First-principles data

HISS gives W on Hf's site next to a vacancy of O in monoclinic HfO2 (P21/c) (on the O site with 3 Hf neighbours at a mean 2.08 Å, net spin 1 μB at charge +3 and 2 μB at charge +2) (remark: the spin is unsure; the pair isn't bound at some charges; such values missed their lab check) an emission FWHM at 0 K for electron capture in charge state +3 of 0.56 eV.
HSE gives a nearest-neighbor S_N–Ca_Ga pair in GaN (gallium nitride) (total magnetization (μB): 1 for q = +1, 0 for q = 0) (remark: such values missed their lab check) an emission FWHM at 0 K for electron capture in charge state +1 of 0.41 eV.